Task: estimate the DFT (PBE) result for copper metaborate in I-42d.
Answer: high-frequency dielectric constant ε∞ 5.00

Measurements on CsI (Pm-3m) find an electronic permittivity of 3 (mid-infrared, as embedding medium).
Q: What does r2SCAN+D3 give for CsCl-type CsI in Pm-3m?
A: The high-frequency dielectric constant ε∞ is 3.16.